Calculated properties

When a Bi_Ti center (8-fold site) in pentatitanium trisilicide in P6_3/mcm, No. 193 (1 in 30) is calculated with r2SCAN+SOC (remark: doubtful: it includes the strain energy of another functional's geometry), the substitution energy is 5.04 eV.

We ran r2SCAN+rVV10 on Hf6CoPd2 in Amm2 (remark: doubtful: it includes the strain energy of another functional's geometry) and found that its energy of formation is -0.33 eV per atom.

When the ordered Sc0.5In0.5N (11-20) surface in P3m1, No. 156 (8.9 Å film) is calculated with HSE06, the surface energy is 1.56 J/m².

We ran SCAN on the GeK2MgSe4 (100) surface in I-42m, No. 121 (11.9 Å film) and found that its ionization potential is 6.03 eV.

When a v_Sn^0 center (site 3 of 4) in AuCu7Sn8 in P-3m1, No. 164 (48-atom cell) is calculated with TM, the density of states within about 0.4 eV of the Fermi level is 0.345 states/eV per atom.

We ran PBEsol+U on Ba2MnO3 in C2/c, No. 15 (remark: not the ground state) and found that its largest spin moment on one atom is 4.469 μB.

We ran PET-OMat-S (machine-learned potential) on FePt2Au in P4/mmm and found that its bulk modulus is 166 GPa.

When BPt3 in P6_322, No. 182 is calculated with HSE12, the density of states within about 0.4 eV of the Fermi level is 0.224 states/eV per atom.

We ran r2SCAN on a neutral Bi-on-Pd antisite in Pd6BiO8 in Fm-3m (30-atom cell) and found that its density of states within about 0.4 eV of the Fermi level is 0.181 states/eV per atom.

When Co substituting for Mo in A15 Mo3Si in Pm-3n (1 in 24) is calculated with HSE06, the substitution energy is 1.18 eV.

We ran HSE06 on a v_O^0 center (4-fold site) in In6O12Re in R-3, No. 148 (38-atom cell) and found that its computed gap between filled and empty levels is 1.579 eV, its net spin moment of the cell is 2 μB and its largest spin moment on one atom is 0.852 μB.

When the AlCo3 (110) surface in Fm-3m, No. 225 (5.9 Å film) is calculated with EAM (force field), the surface energy is 2.60 J/m².

When Ni3AgCu4 in Pmm2 is calculated with HSE03, the net moment is 0.35 μB per atom.

When the indium tantalate (100) surface in Cmmm, No. 65 (13.5 Å film) is calculated with HISS, the electron affinity is 5.75 eV.

When the (110) surface of BaSn2O3 in C2/c (10.0 Å film) is calculated with r2SCAN, the surface energy is 0.46 J/m².

We ran r2SCAN+SOC on the AuPt3Zn4 (110) surface in P4/mmm, No. 123 (4.0 Å film) and found that its density of states within about 0.2 eV of the Fermi level is 0.393 states/eV per atom.

We ran PBEsol on the (110) surface of Sc3BC3 in P4/mmm (11.7 Å film) and found that its computed band gap is 0.00 eV.

When a Ga_In center in BaCu2InS4 in I-42m, No. 121 (1 in 4) is calculated with PBEsol, the density of states within about 0.4 eV of the Fermi level is 0.345 states/eV per atom.

When an Ag_i^0 center in Ag2GaS4Sc in I-4, No. 82 (32-atom cell, from the pure elements) is calculated with LDA (remark: doubtful: it includes the strain energy of another functional's geometry), the defect formation energy is 1.74 eV.

When a Mn_Cu center (site 2 of 2) in CaCu6Mg6 in C2/m, No. 12 (1 in 12) is calculated with r2SCAN, the substitution energy is 0.34 eV.

When the rhodium (0001) surface in R-3m, No. 166 (4.4 Å film) is calculated with rMS-RPBEl (remark: doubtful: it includes the strain energy of another functional's geometry), the surface energy is 2.10 J/m².

We ran BEEF-vdW on a H_i^0 center in AgCu6In in P-6m2, No. 187 (24-atom cell, from the pure elements) (remark: doubtful: it includes the strain energy of another functional's geometry) and found that its defect formation energy is 0.73 eV.

When a P_Se center (site 2 of 3) in ordered Sn0.75Ge0.25Se in Pmn2_1, No. 31 (1 in 16) is calculated with r2SCAN, the lattice constant a is 11.87 Å, the lattice constant b is 5.937 Å, the lattice constant c is 5.961 Å, the mean distance from the doped site to its 6 nearest neighbours is 2.853 Å and the change in volume per atom is -5.678 %.

When a Se_S center (site 7 of 12) in germanium disulfide in Pc, No. 7 (1 in 24) is calculated with PBEsol, the computed widest gap near the Fermi level is 2.230 eV and the computed gap between filled and empty levels is 2.230 eV. When undoped GeS2 (amorphous) is measured, the optical gap is 3.15 eV.